monoclinic copper(II) orthovanadate (space group No. 14) was studied in derived from Berry phases for the Born charges (r2SCAN+U), where its largest principal Born effective charge of V equals 4.62 e.
β-Cu2V2O7 (space group C2/c) was studied in derived from Berry phases for the Born charges (r2SCAN+U), where its largest principal Born effective charge of V equals 4.72 e.